Crystal & Symmetry & System & Functional & Remark & Result \\
\hline
InGaSSe & P3m1 & sheet, 2 layers & r2SCAN+D3(BJ)-ATM & - & hole effective mass (harmonic mean over directions) 3.303 m₀ \\
ScAg$_{2}$Zn & #99 & (110) surface plane, 9.4 Å thick film & r2SCAN+D3(BJ) & - & surface energy γ 1.34 J/m^2 \\
TiPd12Sn3 & P4/mmm & Ga substituting for Sn (site 2 of 2), 1 in 6 & r²SCAN & - & density of states within about 0.4 eV of the Fermi energy 0.337 states/eV per atom \\
LaPdGa & P-6m2 & Pt substituting for Pd, 16.7% Pt & r2SCAN+SOC & - & density of states within about 0.4 eV of the Fermi energy 0.704 states/eV per atom \\
W$_{3}$S$_{4}$TeSe & #44 & - & HSE06+D3(BJ) & - & calculated bandgap energy 0.62 eV \\
Ta$_{4}$Co$_{7}$IrAl$_{4}$ & #38 & dopant pair: middle & PBEsol & - & density of states within about 0.4 eV of the Fermi energy 0.626 states/eV per atom; spin polarisation near the Fermi level -13.78 %; net spin magnetization integrated over the cell 14.13 μ_B; largest on-site spin moment 1.096 μ_B; E$_{int}$ of the pair (< 0 for attraction) -0.021 eV \\
TiAg2Cu3Al4 & Cm & - & r2SCAN+SOC & - & density of states within about 0.4 eV of the Fermi energy 0.476 states/eV per atom \\
InSnSb & #156 & (11$\bar{2}$0) surface plane, 8.6 Å thick film & rMS-RPBEl & doubtful: it includes the strain energy of another functional's geometry & surface energy γ 0.35 J/m^2 \\